Simulation summary

## H interstitial adjacent to the In-terminated InP(001)/Al2O3 interface, 0.5 Å into the amorphous Al2O3 from interface 2, the lower cation-terminated (001) face of InP against Al2O3, bonded to 1 O at charge +1
TASK results
remark: one site in one model; shallow levels aren't counted; includes a wider rearrangement of the stack
thermodynamically stable charge state for all Fermi levels in the InP gap: 1 e